{"formula": "SiMe3Cl adsorbed on bare rutile GeO2(110)", "case": "coverage 0.93 per nm², reacted: split into SiC3H9 (on O) and Cl (on Ge), 1 Si-Cl bond opened", "xc": "HSE06-D3//r2SCAN+rVV10", "remark": "not checked against measurements; depends on the slab's thickness; other products may be lower", "reactive adsorption energy E_ads vs. gas-phase adsorbate (more negative = stronger binding) [eV]": -2.03}